Q: What does r²SCAN give for RbTa$_2$N$_3$ (P$\bar{3}$m1, No. 164)?
A: The shear modulus of elasticity is 100 GPa and the modulus of elasticity is 250 GPa.